Sr4SiP4 in P4_2/nmc, #137 / r²SCAN+rVV10 / hole mass (in the ab plane): 0.91 m_e / hole mass (along c): 4.6 m_e
NpSCl in Pmmn, #59 / r²SCAN+rVV10 / hole mass (along a): 3.3 m_e / hole mass (along c): 4.9 m_e / hole mass (along b): 5.9 m_e
W3Se2S4 in P3m1, #156 / r²SCAN+rVV10 / hole mass (in the ab plane): 0.60 m_e / hole mass (along c): 2.7 m_e
La3SiN4F in Pnma, #62 / r2SCAN / hole mass (along b): 0.89 m_e / hole mass (along c): 2.7 m_e / hole mass (along a): 4.5 m_e
Rb3Sm3ZrSe8 in R-3m / r²SCAN+rVV10 / hole mass (in the ab plane): 0.49 m_e / hole mass (along c): 7.3 m_e
Zn2Sn3O8 in C2/m, #12 / r2SCAN / hole mass (at 33° from the normal to the ab plane): 1.2 m_e / hole mass (along b): 5.6 m_e
BaUS3 in Imma, #74 / r²SCAN+rVV10 / hole mass (along c): 2.9 m_e / hole mass (along a): 3.4 m_e / hole mass (along b): 4.0 m_e
Pd2ZrO6 in P-31m, #162 / r2SCAN / hole mass (in the ab plane): 3.6 m_e / hole mass (along c): 2.3 m_e
Ag2ZrF6 in P21/c / r2SCAN / hole mass (along b): 5.7 m_e / hole mass (at 4° from a): 30 m_e
TlBeCl3 in C2/m, #12 / r²SCAN+rVV10 / hole mass (at 13° from the normal to the bc plane): 1.4 m_e / hole mass (along b): 1.7 m_e / hole mass (at 13° from c): 6.3 m_e
Ca3Zr3WN8 in R-3m, #166 / r2SCAN / hole mass (in the ab plane): 0.43 m_e / hole mass (along c): 2.2 m_e
CoTa2O6 in P321 / r²SCAN+U / hole mass (in the ab plane): 20 m_e / hole mass (along c): 4.7 m_e